Simulation summary

Li2TaSbO6 (R3, no. 146) by SCAN (remark: doubtful: it includes the strain energy of another functional's geometry) -> formation energy -2.4 eV per atom
CeCuSnH (P-3m1) by PBE -> formation energy -0.5 eV per atom
FeNbO4 (iron orthoniobate) (Cmmm, no. 65), moments aligned ferromagnetically by PBEsol -> formation energy -2.1 eV per atom
InSc3O6 (Cm) by LDA -> formation energy -3.4 eV per atom
Ru2GaP (P21, no. 4) by PBE -> formation energy -0.4 eV per atom
Pb8SnSiGe2 (I4/mmm) by r²SCAN -> formation energy 0.2 eV per atom
YN (yttrium mononitride) (P63/mmc, no. 194) by PBEsol -> formation energy -1.8 eV per atom; vs experimental value: YN (fcc, Fm-3m): formation enthalpy = -71.5 kcal/mol, or -1.55 eV/atom (298 K)
Er3Co6Si2 (Im-3m, no. 229) by PBE -> formation energy -0.5 eV per atom